DFT results

Compound	Space group	Method	Volume per atom [Å³/atom]
Lu2PtSi3	P6/mmm	r2SCAN meta-GGA	18.5
GdAlTiO5	Pbam	r2SCAN+U	11.2
Cu2Be3O5	I-4m2	r2SCAN+U	8.3
Ni-stabilized β''-alumina (Na2NiAl10O17)	-	r2SCAN meta-GGA	10.2
Cu5ZnRuV6O23	#4	r2SCAN+U+rVV10	11.5
TaTe2I2	#12	optB86b-vdW	31.6
LiBa2AlSi2	#115	r2SCAN+rVV10	25.7
Ba4Ge2O	P21/m	r2SCAN+rVV10	33.8
YNi48Rh15	#187	r2SCAN meta-GGA	11.7
Ca2Y2O5	#166	r2SCAN+rVV10	13.7
CaHoTl2	P4/mmm	r2SCAN meta-GGA	27.3
chalcopyrite LiInTe2	I-42d	r2SCAN+rVV10	32.8